{"compound": "CuAu-I ordered InGaAs2", "system": "interstitial hydrogen atom (H_i), layer-by-layer In/Ga ordering on (001) in place of the nearly random real alloy, charge q = +1, Cs-symmetric", "method": "r2SCAN", "H-As bond distance at the defect in the 64-site cell with one k-point [Å]": 1.538, "total spin magnetic moment [μ_B]": 0}
{"compound": "diamond (C)", "system": "hydrogen-arsenic pair (H_i–As_C), defect charge 0, point group C3v", "method": "RPBE at r2SCAN's lattice", "H–As bond length at the defect [Å]": 1.451}